At the HSE06 level, a nanosheet of ZrReS4 (C2/m) (2-layer stack) shows an ionisation energy of 6.22 eV.
According to PBEsol, Cu$_3$Pt$_4$Sn (#139) has a DOS near E$_F$ (about ±0.4 eV) of 0.380 states/eV per atom.